{"formula": "a-InGaZnO4 at a low density of 4.75 g/cm³", "case": "O atom (bonded to 2 In and 1 Ga at 1.85 to 2.17 Å), melt-quench model no. 5, without defects", "xc": "r²SCAN with semicore states", "remark": "such values missed their lab check; a learned potential made the glass", "quadrupole coupling C_Q of ¹⁷O [MHz]": -3.91}